First-principles data

Task: estimate the LDA result for ordered Mg₀.₅Zn₀.₅Se (Imma).
Answer: E_form -0.79 eV per atom

Q: What does MACE-MPA-0 (machine-learned potential) give for FeO₁₂Pb₄RuTa₂ (I4/mmm)?
A: The V/N is 13.3 Å³ per atom.

Task: estimate the r2SCAN result for ordered Sc₀.₅Al₀.₅N (P-6m2).
Answer: unit cell dimension a 3.524 Å, c lattice constant 4.349 Å, ρ_calc 3.548 g cm⁻³, average nearest-neighbor distance ⟨dNN⟩ 2.035 Å and d_min(Al–any atom) 2.035 Å

Task: estimate the PBEsol result for K₂LaLuTe₄ (C2/m).
Answer: reciprocal of the direction-averaged inverse hole effective mass 0.371 m0, Voigt–Reuss–Hill shear modulus 17.23 GPa, modulus of elasticity (Hill average) 43.11 GPa, ν (Hill average) 0.251 and polycrystalline P-wave velocity 3.131 km s⁻¹

Q: What does LAK give for HfN₆TaV₄ (P3m1) (-2.4% biaxial strain parallel to (10-10))?
A: The density of states within about 0.4 eV of the Fermi energy is 0.578 states/eV per atom.

Q: What does r2SCAN+D3(BJ) give for ordered Sb₂Se₀.₅Te₂.₅ (P1) (+2% biaxial strain parallel to (100))?
A: The V/N is 32.8 Å³ per atom.

Task: estimate the HSE06@PBE result for PbB2SnO6 (R-3).
Answer: computed direct band gap 5.482 eV

Q: What does AM05 give for Al₂As₃Ga (Cmcm) (P = 6 GPa)?
A: The computed E_gap is 0.00 eV.